Simulation summary

Zr5BSb3 in P63/mcm
functional: r2SCAN
total DOS at the Fermi energy calculated with SOC: 0.31 per eV per atom

Bi<sub>3</sub>Y<sub>8</sub>AsTe<sub>4</sub> in R-3m
functional: r²SCAN+rVV10
total DOS at the Fermi energy calculated with SOC: 0.43 per eV per atom

Ga<sub>2</sub>Pd<sub>8</sub>Te in C2/m
functional: r2SCAN
total DOS at the Fermi energy calculated with SOC: 0.44 per eV per atom

SnSc<sub>6</sub>P<sub>2</sub>Se<sub>3</sub> in C2/m
functional: r2SCAN
total DOS at the Fermi energy calculated with SOC: 0.38 per eV per atom

CuPt<sub>2</sub>Ge in P4/mmm
functional: r2SCAN
total DOS at the Fermi energy calculated with SOC: 0.33 per eV per atom

Pt<sub>2</sub>Mg<sub>4</sub>LaCa in Amm2
functional: r2SCAN
total DOS at the Fermi energy calculated with SOC: 0.58 per eV per atom
cohesive energy per atom with spin-orbit coupling (SOC): 3.58 eV/atom

Ru<sub>3</sub>MnTa<sub>2</sub> in P4/mmm
functional: r2SCAN
total DOS at the Fermi energy calculated with SOC: 0.30 per eV per atom
cohesive energy per atom with spin-orbit coupling (SOC): 6.53 eV/atom

Bi<sub>2</sub>IrSc<sub>6</sub> in P-62m
functional: r2SCAN
total DOS at the Fermi energy calculated with SOC: 0.65 per eV per atom

Ir<sub>3</sub>CoLa<sub>2</sub>Ge<sub>4</sub> in P-4m2
functional: r2SCAN
total DOS at the Fermi energy calculated with SOC: 0.51 per eV per atom

NbTaSc<sub>2</sub>Ge<sub>2</sub> in P-4m2
functional: r2SCAN
total DOS at the Fermi energy calculated with SOC: 0.45 per eV per atom

Zn<sub>2</sub>AuSc<sub>2</sub> in I4mm
functional: r2SCAN
total DOS at the Fermi energy calculated with SOC: 0.44 per eV per atom

AuPd<sub>3</sub>Am<sub>2</sub>Si<sub>4</sub> in P-4m2
functional: r2SCAN
total DOS at the Fermi energy calculated with SOC: 0.79 per eV per atom

AlGaAu in F-43m
functional: r2SCAN
total DOS at the Fermi energy calculated with SOC: 0.27 per eV per atom

BiPtSr<sub>2</sub>N in P4/mmm
functional: r²SCAN+rVV10
total DOS at the Fermi energy calculated with SOC: 0.28 per eV per atom

Bi<sub>2</sub>RbF<sub>8</sub> in C2/m
functional: r2SCAN
total DOS at the Fermi energy calculated with SOC: 0.23 per eV per atom

HfAgAuIn in F-43m
functional: r2SCAN
total DOS at the Fermi energy calculated with SOC: 0.32 per eV per atom

Bi<sub>3</sub>AuPd<sub>12</sub> in P4/mmm
functional: r2SCAN
total DOS at the Fermi energy calculated with SOC: 0.30 per eV per atom

CuPtRh<sub>6</sub> in C2/m
functional: r2SCAN
total DOS at the Fermi energy calculated with SOC: 1.16 per eV per atom
cohesive energy per atom with spin-orbit coupling (SOC): 5.07 eV/atom

Mo<sub>3</sub>W<sub>2</sub>Ta<sub>3</sub> in Immm
functional: r2SCAN
total DOS at the Fermi energy calculated with SOC: 0.46 per eV per atom

Al<sub>2</sub>Au<sub>7</sub>Ag in I4/mmm
functional: r2SCAN
total DOS at the Fermi energy calculated with SOC: 0.29 per eV per atom

Sn<sub>3</sub>AgPt<sub>4</sub>Ba<sub>2</sub> in P-4m2
functional: r2SCAN
total DOS at the Fermi energy calculated with SOC: 0.51 per eV per atom

Cu<sub>3</sub>Pt<sub>2</sub>Pd<sub>2</sub> in C2/m
functional: r2SCAN
total DOS at the Fermi energy calculated with SOC: 0.87 per eV per atom

Ga<sub>4</sub>Ir<sub>5</sub>V in P4/mmm
functional: r2SCAN
total DOS at the Fermi energy calculated with SOC: 0.34 per eV per atom

IrRhLa<sub>2</sub> in Amm2
functional: r2SCAN
total DOS at the Fermi energy calculated with SOC: 0.27 per eV per atom
cohesive energy per atom with spin-orbit coupling (SOC): 5.58 eV/atom

ZnAuHf in P-6m2
functional: r2SCAN
total DOS at the Fermi energy calculated with SOC: 0.60 per eV per atom

Al<sub>2</sub>Cu<sub>3</sub>Pt<sub>4</sub> in P-3m1
functional: r2SCAN
total DOS at the Fermi energy calculated with SOC: 0.21 per eV per atom
cohesive energy per atom with spin-orbit coupling (SOC): 4.98 eV/atom

ZnAuPdZr in F-43m
functional: r2SCAN
total DOS at the Fermi energy calculated with SOC: 0.58 per eV per atom

CrMgBi<sub>2</sub>O<sub>6</sub> in P-1
functional: r²SCAN+U
total DOS at the Fermi energy calculated with SOC: 0.09 per eV per atom

Pt<sub>6</sub>Ni<sub>2</sub>Mn in C2/m
functional: r2SCAN
total DOS at the Fermi energy calculated with SOC: 0.73 per eV per atom
cohesive energy per atom with spin-orbit coupling (SOC): 5.05 eV/atom

Ga<sub>4</sub>PtPdSc<sub>2</sub> in Amm2
functional: r2SCAN
total DOS at the Fermi energy calculated with SOC: 0.37 per eV per atom

ZnIrNi<sub>2</sub>Sc<sub>4</sub> in R-3m
functional: r2SCAN
total DOS at the Fermi energy calculated with SOC: 0.58 per eV per atom
cohesive energy per atom with spin-orbit coupling (SOC): 4.75 eV/atom

Sn<sub>4</sub>Rh<sub>2</sub>Sr<sub>3</sub> in C2/m
functional: r2SCAN
total DOS at the Fermi energy calculated with SOC: 0.56 per eV per atom